Calculated properties

DFT (r2SCAN) gives S substituting for Ni at the coincidence interface of NiAl(110) with bcc Ta(110) (most stable site, one solute atom per 0.70 nm², matched at 2:3 surface cells, rotated by 0°, Ta strained by 0.1% and 0.1%) (remark: an idealized interface, with no sites tried inside the Ta) a distance between the sulfur solute and its closest nickel neighbor of 2.16 Å, a distance between the sulfur solute and its closest tantalum neighbor of 2.37 Å, a distance between the sulfur solute and its closest aluminum neighbor of 2.40 Å, a Bader partial charge of the S impurity atom of -1.73 e and a Voronoi volume V_V of solute S of 13.9 Å3.